Simulation summary

formula  space group  case  functional  remark  result
Fe2Mo  P63/mmc  (10-10) surface, 12.0 Å film  GGA-PBEsol  -  mean distance to the nearest neighbour 2.386 Å; distance between the film's outermost nuclei 11.00 Å; shortest distance between two atoms 2.198 Å
orthorhombic Cu₅CoTi₆  Cmm2  (010)-oriented surface, film 19.4 angstroms in thickness  r²SCAN+rVV10  -  work function 4.40 eV
orthorhombic CoCrMn₇  Fmm2  -  MEAM (force field)  doubtful: the cell and its end members may not have kept one structure  energy of mixing from Mn8Co and Cr8Co in the I4/mmm structure -11.82 meV/atom
tetragonal CuY₂Ca  P4/mmm  (110)-oriented surface, film 7.4 angstroms in thickness  PET-OMAD-S (machine-learned potential)  -  surface energy 0.76 J/m²